In2Al2P2SbAs in Pm by SevenNet-l3i5 (machine-learned potential) → energy relative to the composition-weighted average of InAlPAs and InAlPSb in their Pm forms -4.863 meV atom⁻¹
In4Al4P4Sb3As in Cm by PBEsol → energy relative to the composition-weighted average of InAlPAs and InAlPSb in their Pm forms 0.156 meV atom⁻¹